scalar-relativistic r²SCAN predicts that an isolated pair of neutral Mg and Kr atoms (lowest electronic state found, spin-unrestricted) has an expectation value of S² (3 Å apart) of 0.00, an expectation value of S² (3.25 Å apart) of 0.00, an expectation value of S² (3.5 Å apart) of 0.00 and an expectation value of S² (3.75 Å apart) of 0.00.

scalar-relativistic r²SCAN gives an isolated pair of neutral V and Bi atoms (lowest electronic state found, spin-unrestricted) an expectation value of S² (0.7 Å apart) of 0.00, an expectation value of S² (0.8 Å apart) of 0.00, an expectation value of S² (0.9 Å apart) of 0.00, an expectation value of S² (1 Å apart) of 0.00, an expectation value of S² (1.1 Å apart) of 0.00 and an expectation value of S² (1.2 Å apart) of 6.16.

scalar-relativistic r²SCAN predicts that an isolated neutral Ti–In atom pair (for the lowest-energy unrestricted determinant found) has an expectation value of S² (1.2 Å apart) of 8.76, an expectation value of S² (1.3 Å apart) of 8.76, an expectation value of S² (1.4 Å apart) of 8.76, an expectation value of S² (1.5 Å apart) of 8.76, an expectation value of S² (1.6 Å apart) of 3.91 and an expectation value of S² (1.8 Å apart) of 3.97.

scalar-relativistic r²SCAN gives an isolated neutral Co–Rb atom pair (for the lowest-energy unrestricted determinant found) an expectation value of S² (0.6 Å apart) of 0.27, an expectation value of S² (0.7 Å apart) of 2.00, an expectation value of S² (0.8 Å apart) of 0.00, an expectation value of S² (0.9 Å apart) of 0.00, an expectation value of S² (1 Å apart) of 0.00 and an expectation value of S² (1.1 Å apart) of 0.00.

scalar-relativistic r²SCAN predicts that an isolated neutral Ar–Kr atom pair (for the lowest-energy unrestricted determinant found) has an expectation value of S² (0.5 Å apart) of 2.01, an expectation value of S² (0.6 Å apart) of 2.00, an expectation value of S² (0.7 Å apart) of 2.00, an expectation value of S² (0.8 Å apart) of 2.00, an expectation value of S² (0.9 Å apart) of 2.00 and an expectation value of S² (1 Å apart) of 2.00.

scalar-relativistic r²SCAN predicts that an isolated neutral H–Hg atom pair (for the lowest-energy unrestricted determinant found) has an expectation value of S² (0.07 Å apart) of 0.75, an expectation value of S² (0.1 Å apart) of 0.75, an expectation value of S² (0.125 Å apart) of 0.75, an expectation value of S² (0.15 Å apart) of 0.75, an expectation value of S² (0.2 Å apart) of 0.75 and an expectation value of S² (0.25 Å apart) of 0.75.

scalar-relativistic r²SCAN gives an isolated neutral Y–Ir atom pair (for the lowest-energy unrestricted determinant found) an expectation value of S² (0.35 Å apart) of 2.32, an expectation value of S² (0.4 Å apart) of 2.01, an expectation value of S² (0.45 Å apart) of 2.01, an expectation value of S² (0.5 Å apart) of 2.01, an expectation value of S² (0.6 Å apart) of 2.01 and an expectation value of S² (0.7 Å apart) of 2.00.

scalar-relativistic r²SCAN gives an isolated neutral Cr–Ba atom pair (for the lowest-energy unrestricted determinant found) an expectation value of S² (0.3 Å apart) of 0.00, an expectation value of S² (0.35 Å apart) of 0.00, an expectation value of S² (0.4 Å apart) of 3.01, an expectation value of S² (0.45 Å apart) of 0.00, an expectation value of S² (0.5 Å apart) of 0.00 and an expectation value of S² (0.6 Å apart) of 0.00.

scalar-relativistic r²SCAN gives an isolated neutral He–Si atom pair (for the lowest-energy unrestricted determinant found) an expectation value of S² (0.25 Å apart) of 2.01, an expectation value of S² (0.3 Å apart) of 2.02, an expectation value of S² (0.35 Å apart) of 2.02, an expectation value of S² (0.4 Å apart) of 2.03, an expectation value of S² (0.45 Å apart) of 2.04 and an expectation value of S² (0.5 Å apart) of 2.04.

scalar-relativistic r²SCAN predicts that an isolated neutral N–Cs atom pair (for the lowest-energy unrestricted determinant found) has an expectation value of S² (0.5 Å apart) of 0.00, an expectation value of S² (0.6 Å apart) of 0.56, an expectation value of S² (0.7 Å apart) of 0.00, an expectation value of S² (0.8 Å apart) of 0.00, an expectation value of S² (0.9 Å apart) of 0.00 and an expectation value of S² (1 Å apart) of 0.00.

scalar-relativistic r²SCAN gives an isolated neutral Kr–Cd atom pair (for the lowest-energy unrestricted determinant found) an expectation value of S² (0.7 Å apart) of 2.01, an expectation value of S² (0.8 Å apart) of 0.00, an expectation value of S² (0.9 Å apart) of 0.00, an expectation value of S² (1 Å apart) of 0.00, an expectation value of S² (1.1 Å apart) of 0.00 and an expectation value of S² (1.2 Å apart) of 0.00.

scalar-relativistic r²SCAN gives an isolated neutral S–Sr atom pair (for the lowest-energy unrestricted determinant found) an expectation value of S² (1.1 Å apart) of 2.00, an expectation value of S² (1.2 Å apart) of 2.00, an expectation value of S² (1.3 Å apart) of 0.00, an expectation value of S² (1.4 Å apart) of 2.00, an expectation value of S² (1.5 Å apart) of 2.00 and an expectation value of S² (1.6 Å apart) of 0.00.

scalar-relativistic r²SCAN gives an isolated pair of neutral S and Cd atoms (lowest electronic state found, spin-unrestricted) an expectation value of S² (2 Å apart) of 0.00 and an expectation value of S² (2.2 Å apart) of 0.00.

scalar-relativistic r²SCAN gives an isolated pair of neutral K and Ca atoms (lowest electronic state found, spin-unrestricted) an expectation value of S² (0.2 Å apart) of 3.75, an expectation value of S² (0.25 Å apart) of 3.75, an expectation value of S² (0.3 Å apart) of 0.75, an expectation value of S² (0.35 Å apart) of 0.75, an expectation value of S² (0.4 Å apart) of 0.75 and an expectation value of S² (0.45 Å apart) of 1.00.

scalar-relativistic r²SCAN predicts that an isolated pair of neutral Ca and Tc atoms (lowest electronic state found, spin-unrestricted) has an expectation value of S² (2 Å apart) of 3.96 and an expectation value of S² (2.2 Å apart) of 4.11.

scalar-relativistic r²SCAN gives an isolated neutral Nb–Sn atom pair (for the lowest-energy unrestricted determinant found) an expectation value of S² (0.8 Å apart) of 0.77, an expectation value of S² (0.9 Å apart) of 0.77, an expectation value of S² (1 Å apart) of 0.77, an expectation value of S² (1.1 Å apart) of 0.75, an expectation value of S² (1.2 Å apart) of 0.76 and an expectation value of S² (1.3 Å apart) of 3.79.

scalar-relativistic r²SCAN predicts that an isolated neutral K–Mo atom pair (for the lowest-energy unrestricted determinant found) has an expectation value of S² (1.2 Å apart) of 3.76, an expectation value of S² (1.3 Å apart) of 3.76, an expectation value of S² (1.4 Å apart) of 3.76, an expectation value of S² (1.5 Å apart) of 3.77, an expectation value of S² (1.6 Å apart) of 3.78 and an expectation value of S² (1.8 Å apart) of 8.79.

scalar-relativistic r²SCAN predicts that an isolated pair of neutral Zn and Pt atoms (lowest electronic state found, spin-unrestricted) has an expectation value of S² (0.8 Å apart) of 0.00, an expectation value of S² (0.9 Å apart) of 0.00, an expectation value of S² (1 Å apart) of 0.00, an expectation value of S² (1.1 Å apart) of 0.00, an expectation value of S² (1.2 Å apart) of 0.00 and an expectation value of S² (1.3 Å apart) of 0.00.

scalar-relativistic r²SCAN predicts that an isolated neutral Mg–Rh atom pair (for the lowest-energy unrestricted determinant found) has an expectation value of S² (0.2 Å apart) of 3.75, an expectation value of S² (0.25 Å apart) of 3.75, an expectation value of S² (0.3 Å apart) of 3.75, an expectation value of S² (0.35 Å apart) of 3.75, an expectation value of S² (0.4 Å apart) of 0.75 and an expectation value of S² (0.45 Å apart) of 0.76.

scalar-relativistic r²SCAN predicts that an isolated neutral N–Lu atom pair (for the lowest-energy unrestricted determinant found) has an expectation value of S² (1.1 Å apart) of 0.67, an expectation value of S² (1.2 Å apart) of 0.74, an expectation value of S² (1.3 Å apart) of 2.00, an expectation value of S² (1.4 Å apart) of 2.00, an expectation value of S² (1.5 Å apart) of 0.32 and an expectation value of S² (1.6 Å apart) of 0.45.

scalar-relativistic r²SCAN predicts that an isolated neutral Si–Tl atom pair (for the lowest-energy unrestricted determinant found) has an expectation value of S² (2 Å apart) of 3.76, an expectation value of S² (2.2 Å apart) of 3.76 and an expectation value of S² (2.4 Å apart) of 3.75.

scalar-relativistic r²SCAN predicts that an isolated neutral He–Cs atom pair (for the lowest-energy unrestricted determinant found) has an expectation value of S² (0.1 Å apart) of 1.28, an expectation value of S² (0.125 Å apart) of 1.20, an expectation value of S² (0.15 Å apart) of 0.76, an expectation value of S² (0.2 Å apart) of 0.75, an expectation value of S² (0.25 Å apart) of 0.75 and an expectation value of S² (0.3 Å apart) of 0.75.

scalar-relativistic r²SCAN gives an isolated neutral V–Kr atom pair (for the lowest-energy unrestricted determinant found) an expectation value of S² (1.2 Å apart) of 3.76, an expectation value of S² (1.3 Å apart) of 3.76, an expectation value of S² (1.4 Å apart) of 8.76, an expectation value of S² (1.5 Å apart) of 8.76, an expectation value of S² (1.6 Å apart) of 8.76 and an expectation value of S² (1.8 Å apart) of 8.76.

scalar-relativistic r²SCAN predicts that an isolated neutral He–Sn atom pair (for the lowest-energy unrestricted determinant found) has an expectation value of S² (0.35 Å apart) of 2.01, an expectation value of S² (0.4 Å apart) of 2.01, an expectation value of S² (0.45 Å apart) of 2.01, an expectation value of S² (0.5 Å apart) of 2.01, an expectation value of S² (0.6 Å apart) of 2.01 and an expectation value of S² (0.7 Å apart) of 2.01.

scalar-relativistic r²SCAN gives an isolated neutral Ge–Cd atom pair (for the lowest-energy unrestricted determinant found) an expectation value of S² (2.4 Å apart) of 2.01.

scalar-relativistic r²SCAN predicts that an isolated neutral Ga–Y atom pair (for the lowest-energy unrestricted determinant found) has an expectation value of S² (0.3 Å apart) of 2.00, an expectation value of S² (0.35 Å apart) of 2.00, an expectation value of S² (0.4 Å apart) of 2.01, an expectation value of S² (0.45 Å apart) of 2.01, an expectation value of S² (0.5 Å apart) of 2.01 and an expectation value of S² (0.6 Å apart) of 6.02.

scalar-relativistic r²SCAN predicts that an isolated pair of neutral C and Ti atoms (lowest electronic state found, spin-unrestricted) has an expectation value of S² (0.35 Å apart) of 1.00, an expectation value of S² (0.4 Å apart) of 1.00, an expectation value of S² (0.45 Å apart) of 1.00, an expectation value of S² (0.5 Å apart) of 1.00, an expectation value of S² (0.6 Å apart) of 2.00 and an expectation value of S² (0.7 Å apart) of 2.00.

scalar-relativistic r²SCAN gives an isolated neutral Li–O atom pair (for the lowest-energy unrestricted determinant found) an expectation value of S² (0.25 Å apart) of 0.75, an expectation value of S² (0.3 Å apart) of 0.75, an expectation value of S² (0.35 Å apart) of 0.75, an expectation value of S² (0.4 Å apart) of 0.75, an expectation value of S² (0.45 Å apart) of 0.75 and an expectation value of S² (0.5 Å apart) of 0.75.

scalar-relativistic r²SCAN predicts that an isolated neutral V–Ni atom pair (for the lowest-energy unrestricted determinant found) has an expectation value of S² (0.2 Å apart) of 3.76, an expectation value of S² (0.25 Å apart) of 1.51, an expectation value of S² (0.3 Å apart) of 1.48, an expectation value of S² (0.35 Å apart) of 0.76, an expectation value of S² (0.4 Å apart) of 0.76 and an expectation value of S² (0.45 Å apart) of 0.77.

scalar-relativistic r²SCAN predicts that an isolated neutral Li–Ti atom pair (for the lowest-energy unrestricted determinant found) has an expectation value of S² (2.2 Å apart) of 3.84.

scalar-relativistic r²SCAN predicts that an isolated pair of neutral Ne and I atoms (lowest electronic state found, spin-unrestricted) has an expectation value of S² (1.8 Å apart) of 0.75, an expectation value of S² (2 Å apart) of 0.75, an expectation value of S² (2.2 Å apart) of 0.75, an expectation value of S² (2.4 Å apart) of 0.76, an expectation value of S² (2.6 Å apart) of 0.76 and an expectation value of S² (2.8 Å apart) of 0.76.

scalar-relativistic r²SCAN predicts that an isolated neutral Mg–S atom pair (for the lowest-energy unrestricted determinant found) has an expectation value of S² (0.4 Å apart) of 6.01, an expectation value of S² (0.45 Å apart) of 0.00, an expectation value of S² (0.5 Å apart) of 0.00, an expectation value of S² (0.6 Å apart) of 0.00, an expectation value of S² (0.7 Å apart) of 0.00 and an expectation value of S² (0.8 Å apart) of 0.00.